DFT results

crystal  symmetry  case  functional  remark  result
α-quartz SiO₂  #154  F substitutional on O, ground-state structure at each charge state q  DD-r2SCAN  not checked against measurements  E(+/-) - E_VBM 7.06 eV; pressure coefficient of the (+1/-1) transition level relative to the valence band maximum 9 meV/GPa; pressure coefficient of E_C − ε(+1/-1) 120 meV/GPa
InGaZnO₄ quenched into the amorphous state at 270 K ps⁻¹  -  O atom (bonded to 1 In and 3 Zn; to 1 In, 1 Ga and 2 Zn without the defect; 2.29 Å from the defect) at an O vacancy (charge 0; the missing O was bonded to 1 In, 1 Ga and 2 Zn; nearest metals Zn at 1.7 Å, Zn at 1.7 Å, Ga at 1.7 Å, In at 2.4 Å and In at 3.4 Å)  r²SCAN  such values missed their lab check; a learned potential made the glass; includes a lasting rearrangement of the glass  C_Q (e²qQ/h) of ¹⁷O 3.64 MHz; η_Q 0.56
CH3CHCH2 adsorbed on Ru(10-11)  -  -  optB88-vdW//rev-vdW-DF2  the same calculation in rev-vdW-DF2 missed its lab check on binding energies  G_ads (harmonic), 10 Pa, 200 °C -0.26 eV; G_ads (harmonic), 10 Pa, 300 °C 0.01 eV; G_ads (harmonic), 10 Pa, 400 °C 0.27 eV
clean m-HfO₂(1̄11)  -  one impact of a neutral 35 eV Ar atom, incidence along the surface normal, impact parameter 0.80 Å with respect to O at 1.2 Å depth and 1.59 Å with respect to Hf at 1.2 Å depth, surface temperature 0 K, depth counted downward from the top host atom  r2SCAN molecular dynamics  one trajectory, not a mean  projectile d_NN (t = 1 fs) 3.72 Å; projectile d_NN (t = 6 fs) 3.23 Å; projectile d_NN (t = 11 fs) 2.81 Å; projectile d_NN (t = 16 fs) 2.29 Å; projectile d_NN (t = 21.3 fs) 1.77 Å; projectile d_NN (t = 29.2 fs) 1.74 Å
c-BN  -  As substitutional on N  G₀W₀@r2SCAN + r2SCAN relaxation energies  the host's gap may be too narrow; not converged with the cell's size; not checked against measurements  E(2+/+) - E_VBM 0.36 eV; E(+/0) - E_VBM 1.01 eV
scandium-doped ZrO₂, antipolar orthorhombic phase (Pbca), 6.25% of cation sites doped, 1.56% of oxygen sites vacant as compensation  -  on a (001) polar-phase template at +1% epitaxial strain, in its own energetically favored orientation, one Zr₃₀Sc₂O₆₃ quasirandom configuration  LDA  not checked against measurements  smallest of the three pseudocubic lattice parameters 4.953 Å; intermediate pseudocubic lattice parameter 5.065 Å; max(a_pc, b_pc, c_pc) 5.253 Å
isolated neutral Li–Nb diatomic system  -  energy: CM frame, scattering: classical, potential: repulsive part, state: lowest found  scalar-relativistic LDA  not checked against measurements  transport cross section at 100 eV 1.95 Å²; transport cross section at 300 eV 1.02 Å²; transport cross section at 1000 eV 0.436 Å²; transport cross section at 3000 eV 0.163 Å²
(2×1)-reconstructed Si(001) slab with the remaining surface sites capped by Cl atoms  -  reaction SnH4(g) → SnH3* + H* (dissociative adsorption) at the two atoms of one dimer (bare Si and bare Si), computational cell spanning 2.36 nm^2  HSE06-D3(BJ)//r2SCAN+rVV10  its k-points omit Γ, so the gap may be too wide  calculated thin-slab band gap including surface states before the reaction 1.56 eV; pre-reaction HOMO level of the slab relative to E_vac -6.32 eV; lowest unoccupied energy level of the starting slab with respect to vacuum -4.76 eV; calculated thin-slab band gap including surface states at the transition state 1.84 eV; calculated thin-slab E_g including surface states in the adsorbed-product state 2.29 eV
SiGe (F-43m) with P on 3.12% of the Ge sites (7.3×10²⁰ cm⁻³)  -  ordered alloy, periodic array of neutral dopants, at the undoped r2SCAN lattice, no spin-orbit coupling  TASK on r2SCAN geometries  not checked against measurements  cell volume times rms matrix element of the dopant potential between conduction states separated by 0.57 Å⁻¹ and lying 0.04 eV from the band edge 9 eV Å³
Mo(PF)F₂* → MoF₂* + PF* on Mo(110)  -  -  harmonic transition-state theory on rev-vdW-DF2  this method missed its lab check on barriers  log10 of the forward rate coefficient in s⁻¹ at 200 °C 8.3; log10 of the forward rate coefficient in s⁻¹ at 300 °C 9.1; log10 of the forward rate coefficient in s⁻¹ at 400 °C 9.6; lg(k_rev/s⁻¹) at 300 °C, site-normalised, unit coverages 6.3
single Mg adatom on freestanding graphene with a divacancy passivated by 4 H atoms, one per edge atom  -  -  HSE06+rVV10 on r2SCAN+rVV10 geometries  the same calculation in r2SCAN+rVV10 missed its lab check  depth of the deepest binding site below the free-atom energy (positive if bound) 0.20 eV; E_TS (through-sheet penetration, free atom = 0) 1.52 eV; energy relative to an adatom on the pristine sheet at its deepest site -0.03 eV; energy of the penetration transition state referenced to the adatom on the pristine sheet 1.69 eV
NH₂/NH-terminated amorphous Si₃N₄ (4.3 NH₂/nm², 4.3 NH/nm²)  -  reaction N-H* + SiCl4 → N-SiCl3* + HCl, cell footprint 1.16 nm², gas pressure set to 10 Pa  transition-state theory on HSE06-D3(BJ)//r2SCAN+rVV10  r2SCAN+rVV10 missed its lab check on sticking probabilities; includes a surface proton's move; its edge-sharing tetrahedra may be unusually reactive; one patch of a glass that a learned potential made; the slab has a lower form  Arrhenius activation energy E_a with the adsorbed state as initial state, T = 250 °C 0.72 eV; log10(k/s⁻¹) from the adsorbed state at 250 °C 6.1
the aqueous cleavage of the Si-N bond of Si(OH)3-NHSi(OH)3 (a cluster model of silicon nitride) by HF with H3O⁺  -  3 further explicit waters, etchant at 1 mol/L, its parts already together, associative path  r2SCAN-D4/SMD//B3LYP-D4  this method missed its lab check; the change with temperature is unreliable; ωB97M-V's Si-N barriers are far below those from measured etch rates  base-10 logarithm of the per-bond Eyring rate in s⁻¹ at 80 °C and a pre-associated etchant concentration of 1 mol L⁻¹ 8.9
Co native oxide surface model: wurtzite CoO(0001), 5.7 OH/nm², all bridging  -  reaction O-H* + Ru(EtCp)2 → O-Ru(EtCp)* + EtCpH (Ru(EtCp)2 = bis(ethylcyclopentadienyl)ruthenium) at a full inhibitor layer of acetic acid (bound by AcOH + OH* → C2H3O2* + H2O; 5.7 per nm²), less one molecule per cell,, cell footprint 1.40 nm², gas pressure set to 10 Pa  transition-state theory on HSE06-D3(BJ)//r2SCAN+rVV10  not checked against measurements; from a constrained structure, not a true saddle; with estimated vibrations  log10 of the net rate per site in s⁻¹ at 150 °C, for this reaction in the absence of competing ones -40.2; log10 of the net rate per site in s⁻¹ at 250 °C, for this reaction in the absence of competing ones -32.7; log10 of the net rate per site in s⁻¹ at 350 °C, for this reaction in the absence of competing ones -27.6
non-crystalline SiOCN with 11 atom % H (represented by Si₄₀O₄₀N₁₈C₁₀H₁₄)  -  reaction Si-N + H2O → Si-OH + H-N of one molecule with one Si-N bond, at an individual 1.73 Å Si–N linkage chosen for a low-lying transition state, target Si bearing 2 O, 1 N and 1 C, departing N shared by 3 Si at 107° and 135° to that linkage  transition-state theory on r2SCAN+rVV10  not checked against measurements; the glass is a bond-switching model; may be several orders of magnitude too high; rough, as the saddle's unstable mode wasn't resolved; the attacked bond doesn't fully break; no tunnelling or back reaction  log₁₀ of the elementary-step rate constant in s⁻¹ once the molecule has reached the bond, at 25 °C -4.8; common logarithm of the rate per bond in s⁻¹ at sorption equilibrium with 1 bar of gas at 25 °C -4.9
amorphous InGaZnO_x (In/Ga/Zn molar ratio 5/1/3)  -  In atom (bonded to 5 O; to 6 O without the defect; 3.48 Å from the defect) at interstitial H (charge -1; as H on metal; nearest metals In at 1.8 Å, Zn at 1.9 Å, In at 2.3 Å, Ga at 2.5 Å and Zn at 3.4 Å)  r²SCAN  not checked against measurements; a learned potential made the glass; usually not the lowest form at this charge; without the cell's charged background, about 0.2 eV higher per unit of positive charge; with the core hole its sign may differ  initial-state In 1s core-level binding energy shift relative to the In average in the defect-free film -0.33 eV; initial-state contribution to the In 1s binding energy shift, referenced to the same atom with no defect present 0.09 eV
CH₃C(N)NH* on Co(0001)  -  -  rev-vdW-DF2  this method missed its lab check  formation energy taking CH₄(g), NH₃(g) and H₂(g) as reference states 1.68 eV
amorphous Al₂O₃ surface with an OH density of 7.2 nm⁻²  -  reaction [C6H5N]H* + MoO2Br2 → [C6H5N]MoO2Br* + HBr at a full inhibitor layer of aniline (bound by aniline + OH* → C6H6N* + H2O; 4.5 per nm²), less one molecule per cell,, cell footprint 1.11 nm², gas pressure set to 10 Pa  transition-state theory on HSE06-D3(BJ)//r2SCAN+rVV10  not checked against measurements; one patch of a glass that a learned potential made; the slab has a lower form; with estimated vibrations  Arrhenius activation energy E_a with the adsorbed state as initial state, T = 400 °C 1.17 eV; log10(k/s⁻¹) from the adsorbed state at 400 °C 4.4; lg(k_rev/s⁻¹), T = 400 °C 9.0; log10 of the reaction probability at 400 °C -6.8
the reaction SiH3CH3* → CH3* + SiH3* on Si-terminated Mo3Si(110)  -  -  r2SCAN+rVV10//rev-vdW-DF2  the same calculation in rev-vdW-DF2 missed its lab check  activation energy (E_a) relative to the adsorbed reactant state 0.88 eV; energy of the activated complex relative to the reactant in the gas phase -0.66 eV
wurtzite Al₀.₇₅Sc₀.₂₅N co-doped with Mg on 2.08% of cation sites and O on 2.08% of anion sites  -  stress-free, Al₃₅Sc₁₂MgN₄₇O SQS supercell, one configuration  PBEsol  -  piezoelectrically stiffened longitudinal sound velocity along the c axis 8.97 km/s
Hf₂Ag  #139  DFT-r2SCAN optimised crystal structure  PBEsol + Boltzmann transport with a constant relaxation time  the same calculation in r2SCAN missed its lab check on Hall coefficients for a constant mean free path  normal Hall coefficient at 295 K (low field along a, negative for n-type conduction) 7.19 ×10⁻¹⁰ m³/C; low-field ordinary Hall coeff. (295 K, B ∥ c, n-type negative) 3.21 ×10⁻¹⁰ m³/C; ordinary R_H at 295 K (low-field limit, directional average, negative if electron-like) 5.86 ×10⁻¹⁰ m³/C
gaseous Co(acac)2⁻  -  triplet, anion of: bis(acetylacetonato)cobalt  B2GP-PLYP-D3(BJ)//ωB97X-D3(BJ)  a ground state's spin is unsure; spin-contaminated; an electronic state is unsure  ΔE_el(triplet → quintet) -0.75 eV
the aqueous cleavage of the Si-H bond of SiH(SiH3)2-H (a cluster model of silicon) by HF with HCl  -  3 further explicit waters, etchant at 1 mol/L, its parts already together, direct path with no adduct  LC-ωPBE-D3(BJ)/SMD//B3LYP-D4  this method missed its lab check  complexation free energy at 25 °C (reactant complex minus separated reactants) 27.8 kJ/mol; ΔG‡ vs. separated reactants (Si–F formation, Si–H cleavage, 3 H transfers, 25 °C) 98.5 kJ/mol; ΔG of the product complex vs. separated reactants (25 °C) -37.8 kJ/mol
dissociative attachment process e + CoCl₂(NH₂) → Cl⁻ + CoCl(NH₂) in the gas phase  -  -  PBE0-D3(BJ)//ωB97X-D3(BJ)  not checked against measurements  0 K thermochemical threshold energy -1.16 eV